Crystal	Space group	System	Functional	Remark	Result	experiment
La4Al3Ga	Cm	-	MACE-MPA-0 (machine-learned potential)	-	highest zone-centre vibration of the computed cell 251.6 cm⁻¹	-
ZnSe	R3m	-	DFT-r2SCAN	-	lowest optical phonon at the zone centre (negative if imaginary) 50.46 cm⁻¹; mean electronic relative permittivity 6.332; long-wavelength refractive index (mean over directions) 2.516	ZnSe (F-43m): refractive index = 2.4 (infrared); ZnSe (zinc blende, F-43m): electronic permittivity = 5.75
TiSi4C5	P3m1	-	r2SCAN+D3(BJ)	-	lowest optical phonon at the zone centre (negative if imaginary) 97.28 cm⁻¹; mean electronic relative permittivity 8.618; long-wavelength refractive index (mean over directions) 2.936	-
MnZnSn	P4/nmm	fixed MnZnGe cell	SevenNet-0 (machine-learned potential)	without LO-TO splitting	highest zone-center phonon 265 cm⁻¹	-